## InAs(110)–NiAs interface
DFT-r2SCAN results
interfacial energy per unit area (γ_int): 0.802 J/m^2

## KMgF3(100)/Ge(100) interface
r2SCAN+rVV10 with HSE06 band edges results
VBM of KMgF3 relative to Ge: -5.59 eV
CBM of KMgF3 relative to Ge: 3.53 eV